trigonal SrMg2InSn2 [P-3m1, #164] by r2SCAN → shortest Mg–Sn distance 2.95 Å, shortest Mg–In distance 3.08 Å, shortest Sr–Sn distance 3.46 Å
monoclinic Cs2SrV3F12 [C2/m, #12] by r2SCAN+U → shortest V–F distance 1.91 Å, shortest Sr–F distance 2.37 Å, shortest Cs–F distance 3.04 Å
Ba2AuGa7 [P-4m2] by r2SCAN → shortest Au–Ga distance 2.66 Å, Ga–Ga nearest-neighbor distance 2.66 Å, shortest Ba–Ga distance 3.47 Å
monoclinic CuAu2InO6 [C2/c, #15] by r2SCAN+U+rVV10 → shortest Cu–O distance 1.86 Å, shortest Au–O distance 1.95 Å, shortest In–O distance 2.19 Å